- amorphous InGaZnO4 of low density (5.53 g/cm³), O atom (neighbours Ga at 1.80 Å (which has 3 O), Ga at 1.96 Å (4 O), Zn at 2.13 Å (5 O); 2.98 Å from the defect) at an O vacancy holding one H (charge -1; as H on metal; the missing O was bonded to 2 In, 1 Ga and 1 Zn; nearest metals Zn at 1.9 Å, Ga at 2.0 Å, In at 2.6 Å, In at 2.8 Å and Ga at 3.2 Å): r²SCAN (remark: not checked against measurements; a learned potential made the glass; metals trap two of the electrons, and in HSE06 such forms are almost never as stable as charge +1; without the cell's charged background, about 0.2 eV higher per unit of positive charge; with the core hole its sign may differ) O 1s binding energy shift in the initial-state approximation, relative to the O mean in the pristine film -0.09 eV, change in the atom's initial-state O 1s binding energy on introducing the defect -0.94 eV